Ru(0001)-p(2×2)-O (θ = 1/4, hcp sites), S atom (bonded to H and C, and to Ru of the surface; donating an H bond to O) of intact adsorbed MeSH, coverage 0.99 per nm² by RPBE ΔSCF on r²SCAN+rVV10 geometries (remark: not checked against measurements) → core-level S 2p3/2 binding-energy shift (relative to S bonded to H and C in gaseous MeSH, after adding the adsorbate-free surface's work function) -0.98 eV
(111) surface of iridium with 25% of its fcc hollows occupied by oxygen in a 2×2 superstructure, S atom (bonded to H and C, and to Ir of the surface; donating an H bond to O) of intact adsorbed BuSH, coverage 0.98 per nm² by PBEsol ΔSCF on r²SCAN+rVV10 geometries (remark: not checked against measurements) → core-level S 2p3/2 binding-energy shift (relative to S bonded to H and C in gaseous BuSH, after adding the adsorbate-free surface's work function) 0.01 eV
clean Cu(111) surface, S atom (in C2H5S; bonded to C, and to 2 Cu of the surface) of the adsorbed product of the step EtSH → SEt* + H* (EtSH dissociates at a bond to H), coverage 1.14 per nm² by r²SCAN ΔSCF on r²SCAN+rVV10 geometries (remark: not checked against measurements; the product may have lower forms) → core-level S 2p3/2 binding-energy shift (relative to S bonded to H and C in gaseous EtSH, after adding the adsorbate-free surface's work function) -2.68 eV, initial-state part of the S 2p3/2 shift (relative to S bonded to H and C in gaseous EtSH, after adding the adsorbate-free surface's work function) 0.99 eV, final-state (screening) part of the S 2p3/2 shift (relative to S bonded to H and C in gaseous EtSH, after adding the adsorbate-free surface's work function) -3.67 eV
clean Si(100)-p(2×2) surface with asymmetric dimers, S atom (in CH3S; bonded to C, and to Si of the surface) of reacted MeSH (split into CH3S (on Si) and H (on Si)), coverage 0.85 per nm² by PBEsol ΔSCF on r²SCAN+rVV10 geometries (remark: not checked against measurements; other products may be lower) → core-level S 2p3/2 binding-energy shift (relative to S bonded to H and C in gaseous MeSH) -2.24 eV
half-monolayer (2×1) phase of O in triply coordinated sites on Mo(110), S atom (bonded to 2 C, and to Mo of the surface) of intact adsorbed thiophene, coverage 0.89 per nm² by RPBE ΔSCF on r²SCAN+rVV10 geometries (remark: not checked against measurements) → core-level S 2p3/2 binding-energy shift (relative to S bonded to 2 C in gaseous thiophene, after adding the adsorbate-free surface's work function) -0.89 eV